According to DD-RSH-CAM, an interstitial zinc atom in rhombohedral perovskite lanthanum aluminum oxide (remark: this charge state isn't settled) has a nearest-neighbor Zn-O distance (charge state -2) of 2.15 Å.